Computed values

Crystal	Symmetry	Theory	Result
AgTi4Se8	R-3m, #166	r2SCAN meta-GGA	resistivity times mean free path along worst axis 470 ×10⁻¹⁶ Ω m²; spin polarisation of current 77 %
BaMg3In9	C2/m, #12	r2SCAN meta-GGA	electrons per atom (filled shells, Ba 5p) 6.0; band centre from the Fermi level (filled shells, Ba 5p) -14.24 eV; electrons per atom (filled shells, In 5s) 1.4; band centre from the Fermi level (filled shells, In 5s) -5.06 eV; electrons per atom (filled shells, In 5p) 2.2; band centre from the Fermi level (filled shells, In 5p) -3.14 eV
CuCrSnSe4	Imma, #74	r2SCAN shifted to the HSE06 gap	refractive index at 589 nm (along a) 3.88; refractive index at 589 nm (along b) 3.91; refractive index at 589 nm (along c) 3.94
HgCdS2	Pna21	r2SCAN+rVV10 shifted to the HSE06 gap	calculated onset above band gap 0.03 eV; onset of direct absorption at 10 per μm 2.69 eV; direct absorption at 589 nm 7.2 per μm; efficiency of an ideal solar cell 0.5 μm thick by direct absorption 32.2 %